First-principles data

r2SCAN meta-GGA predicts that Ba$_2$H$_3$I (P$\bar{3}$m1) has a mean Bader basin volume (Ba) of 27.2 Å³, a mean Bader basin volume (H) of 12.8 Å³ and a mean Bader basin volume (I) of 49.7 Å³.